We ran DLPNO-CCSD(T)/CBS//B3LYP-D4 plus ωB97M-V/SMD solvation on the acidic hydrolysis of Si(SiH3)3–Cl (a cluster model for Si after halogen-based etching) at its Si–Cl bond by H3O⁺ in water (2 further explicit waters, etchant at 1 mol/L, associative path) (remark: this method missed its lab check; rough, as its top isn't a saddle; probably too high, as the hydronium must stay beside the bond) and found that its overall free-energy barrier ΔG‡ (25 °C, largest climb from the reactants or any earlier minimum) is 92.0 kJ mol⁻¹ and its lg(k/s⁻¹) per bond from Eyring theory at 25 °C and c(etchant) = 1 mol/L is -3.3.
When aqueous-phase hydrolysis by H2O of the Si–O bond of the SiO_xN_y model cluster Si(OH)3-OSi(NH2)3 (3 further explicit waters, in pure water, associative path) is calculated with LC-ωPBE-D3(BJ)/SMD//B3LYP-D4 (remark: this method missed its lab check), the overall free-energy barrier ΔG‡ (25 °C, largest climb from the reactants or any earlier minimum) is 71.9 kJ mol⁻¹ and the log10 k (Eyring, per bond, k in s⁻¹, 25 °C, pure water) is 0.2.